DFT results

PET-MAD-S 1.6 (machine-learned potential) gives a (111)-oriented surface of bcc niobium (13.2 Å film) a surface energy σ of 2.57 J m⁻². Experimentally, Nb (Im-3m) has a mean surface energy of 2.1 J/m² (high temperature, printed temperature unit doubtful).

PET-OMat-S (machine-learned potential) predicts that the (11-20) surface of Ba2SrSi6 (space group P-3m1) (6.0 Å film) has a surface energy σ of 0.52 J m⁻².

PBE predicts that a (001)-oriented surface of Hf<sub>2</sub>TaC<sub>3</sub> (space group I4/mmm) (6.8 Å film) (remark: doubtful: it includes the strain energy of another functional's geometry) has a surface energy σ of 1.74 J m⁻².

r2SCAN gives a (11-20)-oriented surface of LaH<sub>2</sub>F (space group P6/mmm) (4.1 Å film) (remark: doubtful: it includes the strain energy of another functional's geometry) a surface energy σ of 0.51 J m⁻².